Compound, System, Functional, Remark, Result
"hydroxylated monoclinic ZrO2(001), with 7.5 bridging OH per nm²", "etch step *Zr + *OH + HF(g) + NH3(g) → *Zr-F + H2O(g) + NH3(g) (HF turning OH into H2O, with NH3 as the proton's relay), 1.07 nm² cell", HSE06-D3(BJ)//r²SCAN+rVV10, not checked against measurements, total binding energy of the two coadsorbed reactants relative to the free molecules and surface (negative if bound) -1.24 eV; reaction energy from separated reactants to separated products 0.44 eV
non-crystalline SiO2 bearing 4.1 fluorine atoms per nm², "etch step (*O)SiF3 + HF(g) + H2O(g) → *OH + H2O(g) + SiF4(g) (HF breaking the last Si-O back bond, with H2O as the proton's relay; once the site has reacted with 1 HF), at the Si that starts bonded to F at 1.56, F at 1.57, F at 1.57 and O at 1.61 Å, whose 1.61 Å bond breaks, 1.45 nm² cell", HSE06-D3(BJ)//r²SCAN+rVV10 with a CCSD(T) cluster correction, "not checked against measurements; one patch of a glass that a learned potential made; one site of one small amorphous model; the surface is metastable, as it has a lower form", total binding energy of the two coadsorbed reactants relative to the free molecules and surface (negative if bound) -0.80 eV; reaction energy from separated reactants to separated products -0.19 eV; ΔE_rxn from isolated reactants to adsorbed products (before desorption) -1.10 eV; combined desorption energy of the two volatile products 0.91 eV
Ge(100)-(2×1):H with one H per dimer atom, "etch step (*Ge)2GeF2 + HF(g) + NH3(g) → (*Ge)GeF3 + *GeH + NH3(g) (HF breaking the Ge-Ge back bond, with NH3 as the proton's relay; once the site has reacted with 1 HF), 1.28 nm² cell", r²SCAN+rVV10, not checked against measurements, total binding energy of the two coadsorbed reactants relative to the free molecules and surface (negative if bound) -1.26 eV; reaction energy from separated reactants to separated products -0.13 eV; ΔE_rxn from isolated reactants to adsorbed products (before desorption) -0.45 eV; desorption energy of the gas-phase product 0.32 eV
fluorinated wurtzite ZnO(10-10) (11.9 F nm⁻²), "etch step *ZnF + *O + HF(g) + HF(g) → *ZnF-F + *O-H + HF(g), where F is shared with Zn and Zn (HF splitting its H-F bond over ZnF and O, with a second HF as the proton's relay), at a site with one Zn that starts bonded to O at 1.88, O at 1.93, O at 1.99 and F at 2.05 Å, 1.34 nm² cell", rev-vdW-DF2//r²SCAN+rVV10, "not checked against measurements; the surface is metastable, as it has a lower form", total binding energy of the two coadsorbed reactants relative to the free molecules and surface (negative if bound) -1.01 eV; reaction energy from separated reactants to separated products -0.74 eV; ΔE_rxn from isolated reactants to adsorbed products (before desorption) -1.36 eV; desorption energy of the gas-phase product 0.62 eV
"Si(100)-(2×1) with one OH and one H on each dimer, all OH on the same side of the dimer row", "etch step (*Si)2(*SiH)Si(OH) + HF(g) + HF(g) → (*Si)2SiF(OH) + *SiH2 + HF(g) (HF breaking the Si-Si dimer bond, with a second HF as the proton's relay), 1.18 nm² cell", RPBE//r²SCAN+rVV10, "not checked against measurements; the surface is metastable, as it has a lower form", "total binding energy of the two co-adsorbed molecules before reaction (negative if bound) -0.76 eV; reaction energy from the separated reactants to the separated products -0.78 eV; reaction energy from the separated reactants to the separated products, at the best site found -0.83 eV; energy of reaction from the isolated reactants to the adsorbed products, without desorption -1.04 eV; product desorption energy 0.26 eV"
(0001)-oriented β-Si3N4 covered by NH2 and NH species at respective areal densities of 6.0 and 6.0 per nm², "etch step (*N)2(*NH)ZrF + HF(g) + H2O(g) → (*N)2ZrF2···*NH2 + H2O(g) (HF adding across the Zr-N back bond (to *NH), with H2O as the proton's relay; Zr in place of the reacting Si atom; the site also has a dative bond to *NH), 1.50 nm² cell", HSE06-D3(BJ)//r²SCAN+rVV10, not checked against measurements; a proton is already shared or passed in the adsorbed state, total binding energy of the two coadsorbed reactants relative to the free molecules and surface (negative if bound) -1.33 eV